Calculated properties

When Ta diffusion along the (10-12)[1-210] symmetric tilt grain boundary in hcp Ru is calculated with RPBE (remark: the same calculation in r2SCAN missed its lab check), the solute segregation energy from the preferred site in bulk ruthenium (negative for binding) is -0.48 eV.